First-principles data

With ωB97X-D3(BJ), we obtain for Co(acac)2(g) + CH3(g) → Co(CH3C(O)CHC(CH2)O)(acac)(g) + CH4(g) (acac: acetylacetonate) a ΔS of reaction at 1 bar and 298 K of -5.4 J/(mol K) and a reaction zero-point energy change ΔE_ZPE of 5.0 kJ/mol.